Computed values

r2SCAN run on KTlI2 [#35] finished: magnetic moment = 0.00 μB/atom
r2SCAN+rVV10 run on vacancy-ordered double perovskite Rb2SnBr6 [Fm-3m] finished: magnetic moment = 0.00 μB/atom